Calculated properties

LDA predicts that Pt substituting for Mn in MnVO4 (Cmmm) (1 in 4) has a density of states within about 0.4 eV of the Fermi level of 0.476 states/eV per atom, a spin polarisation near the Fermi level of -29.38 % and a largest spin moment on one atom of 2.331 μB.
optB88-vdW gives the (001) surface plane of cubic ZnSb2 (Pa-3) (13.1 Å thin film) a density of states within about 0.2 eV of the Fermi level of 0.502 states/eV per atom.
PET-OMat-S (machine-learned potential) gives the (11-20) surface plane of L11 PtPd (R-3m) (5.6 Å thin film) a surface energy of 1.80 J/m2.
GGA-PBE gives the (100) surface of orthorhombic MgSiN2 (Pna21) (13.3 Å film) a surface energy of 1.85 J/m2.
GGA-PBEsol predicts that the (001) surface plane of clinoenstatite-type MgGeO3 (5.1 Å thin film) has a mean distance to the nearest neighbour of 1.786 Å, a distance between the film's outermost nuclei of 4.406 Å and a shortest distance between two atoms of 1.681 Å.
GGA-PBEsol gives the (11-20) surface plane of rhombohedral TaNbCN (R-3m) (6.3 Å thin film) a work function of 3.91 eV.
GGA-PBE predicts that Ti3CoPt2GeSi2 (Amm2) has an energy of mixing from Ti3Co3GeSi2 and Ti3Pt3GeSi2 in the P31m structure of -2.135 meV/atom.
PBE+D3(BJ) gives a freestanding sheet of α-HfNCl (2-layer-thick film) an electron affinity of 3.98 eV.
LDA predicts that the (11-20) surface plane of trigonal ordered In0.5Ga0.5N (P3m1) (5.0 Å thin film) has an electron affinity of 5.06 eV.
optB86b-vdW gives a freestanding sheet of trigonal ordered In0.5Ga0.5Se (P3m1) (4-layer-thick film) (remark: doubtful) an ionization potential of 5.73 eV.
GGA-PBE gives Si substituting for N (next to 1 Ge and 3 Zn) in ZnGeN2 (R3m) (under -0.8% of biaxial strain in the (0001) plane (on the ordered crystal's own axes), 1 in 14) a net spin moment of the cell of 1.081 μB and a largest spin moment on one atom of 0.195 μB.
PBEsol+D3(BJ) gives the (11-20) surface plane of trigonal MgZn2S2Se (P3m1) (3.9 Å thin film) an ionization potential of 6.19 eV.
r²SCAN predicts that a freestanding sheet of MnZnCl4 has a largest spin moment on one atom of 4.444 μB.
r²SCAN predicts that the (110) surface plane of orthorhombic ThCoGa4 (Cmcm) (4.0 Å thin film) has a mean distance to the nearest neighbour of 2.427 Å, a distance between the film's outermost nuclei of 2.547 Å and a shortest distance between two atoms of 2.355 Å.
GGA-PBEsol predicts that the Sb(Se) defect (site 1 of 3) in orthorhombic MgCdSSe (Pmm2) (substituted fraction x = 1/6) has a lattice constant a of 4.138 Å, a lattice constant b of 4.139 Å, a lattice constant c of 18.22 Å, a mean distance from the doped site to its 4 nearest neighbours of 2.762 Å and a change in volume per atom of 2.368 %.
GGA-PBEsol gives the (11-20) surface plane of rhombohedral NiAl6 (R-3m) (5.6 Å thin film) a density of states within about 0.2 eV of the Fermi level of 0.412 states/eV per atom.
GLLB-SC gives monoclinic CdMg2ZnO4 (Pm) a computed widest gap near the Fermi level of 3.562 eV and a computed gap between filled and empty levels of 3.562 eV.
LDA gives LaSbTe (P4/nmm) (remark: doubtful) a density of states within about 0.2 eV of the Fermi level of 0.228 states/eV per atom.
MACE-MPA-0 (machine-learned potential) predicts that orthorhombic PtPd3Ni2Si3 (Amm2) (remark: without LO-TO splitting) has a highest zone-center phonon of 378 cm-1.
GGA-PBEsol gives the (100) surface plane of monoclinic GaPb2Sn2 (P2/c) (18.3 Å thin film) a mean distance to the nearest neighbour of 2.901 Å, a distance between the film's outermost nuclei of 15.45 Å and a shortest distance between two atoms of 2.815 Å.
LDA gives monoclinic GaAl2N3 (Cm) (remark: doubtful: it includes the strain energy of another functional's geometry) a formation energy of -1.41 eV/atom.
PBE0 predicts that the Mn(Sc) defect in orthorhombic ScZnInO4 (Imma) (substituted fraction x = 1/4) (remark: doubtful) has a computed widest gap near the Fermi level of 2.849 eV.
GGA-PBE gives orthorhombic TiTaAgAl3 (Amm2) a lattice constant a of 4.157 Å, a lattice constant b of 3.985 Å and a lattice constant c of 11.97 Å.
HSE06 gives the Sb(Bi) defect (site 3 of 4) in monoclinic ordered Bi2Se1.5Te1.5 (Cm) (substituted fraction x = 1/12) a computed widest gap near the Fermi level of 0.461 eV and a computed gap between filled and empty levels of 0.461 eV.
AM05 gives the Ta(Hf) defect (site 1 of 2) in monoclinic Hf2Si3C5 (Cm) (substituted fraction x = 1/6) (remark: doubtful: it includes the strain energy of another functional's geometry) a substitution energy of 0.52 eV.
MACE-MPA-0 (machine-learned potential) gives the C(O) defect (next to 1 Li and 2 Os) in rhombohedral LiOs2AgO6 (R32) (substituted fraction x = 1/24) a substitution energy of 2.66 eV.
GGA-PBEsol predicts that cubic BaNbO3 has a density of states within about 0.4 eV of the Fermi level of 0.243 states/eV per atom.
SevenNet-0 (machine-learned potential) predicts that orthorhombic CoNiGe2 (Pmn21) has a volume of 13.3 Å³/atom.
r²SCAN gives the (001) surface plane of C49 ZrSi2 (9.2 Å thin film) a density of states within about 0.2 eV of the Fermi level of 0.366 states/eV per atom.
GGA-PBE gives hexagonal CsVBr3 (P63/mmc) (remark: not the ground state; doubtful: it includes the strain energy of another functional's geometry) a formation energy of -1.50 eV/atom.
GGA-PBEsol predicts that Hf4C3N (Pm-3m) has a density of 13.23 g/cm³, a mean distance to the nearest neighbour of 2.289 Å, a lattice constant a of 4.577 Å, a mean distance from C to its 6 nearest neighbours of 2.289 Å and a mean distance from N to its 6 nearest neighbours of 2.289 Å.
LDA predicts that the (110) surface plane of tetragonal CoAl3 (P4/mmm) (3.9 Å thin film) has a computed band gap of 0.00 eV.